formula; symmetry; theory; remark; enthalpy of mixing ΔH_mix from the Pmmm end members Ge3SiO8 and Sn3SiO8 [meV per atom]
Sn2GeSiO8; Pmmm; DFT-PBE; doubtful: the cell and its end members may not have kept one structure; -3.121